Simulation summary

crystal  system  functional  remark  O 1s XPS binding energy shift vs. the mean over O atoms in the defect-free film [eV]
amorphous-phase InGaZnO4  O atom (of a hydroxyl; neighbours Ga at 1.95 Å (which has 4 O), Ga at 2.07 Å (5 O), In at 2.53 Å (6 O); H at 0.981 Å; 0.98 Å from the defect) at interstitial H (charge -1; as a hydroxyl; nearest metals Ga at 2.5 Å, Ga at 2.5 Å, Zn at 2.6 Å, Zn at 3.0 Å and In at 3.3 Å)  LAK ΔSCF on r2SCAN geometries  a learned potential made the glass; it may ionize in a larger cell; metals trap two of the electrons, and in HSE06 such forms are almost never as stable as charge +1; includes a lasting rearrangement of the glass; without the cell's charged background, about 0.2 eV higher per unit of positive charge  1.65